[r2SCAN+rVV10] cluster of 2 Ru atoms on adsorbate-free Si(100) in the p(2×2) buckled-dimer reconstruction, lowest-energy structure found, surface reactions included (remark: an atom lies within the surface; the lowest form lies wholly beneath the top layer; it reacts with the surface, and a lower structure may well be missing): E_adh (vs. isolated cluster at its as-adsorbed geometry, positive if bound) = 12.00 eV